First-principles data

## COOH on Ru(101̄5) with preadsorbed ethylbenzene (1.8 molecules/nm²), 1.69 nm² cell, PhEt: ethylbenzene
r2SCAN+rVV10//rev-vdW-DF2 results
remark: the same calculation in rev-vdW-DF2 missed its lab check on clean surfaces; the clean surface's cell may differ in width
adsorption energy relative to that on the clean surface (positive = destabilized): 0.03 eV

## NH₃ on Rh(111) with 1.9 preadsorbed MeCp ligands per nm², 1.57 nm² cell
optB88-vdW//rev-vdW-DF2 results
remark: the same calculation in rev-vdW-DF2 missed its lab check on clean surfaces; the clean surface's cell may differ in width
adsorption energy relative to that on the clean surface (positive = destabilized): 0.25 eV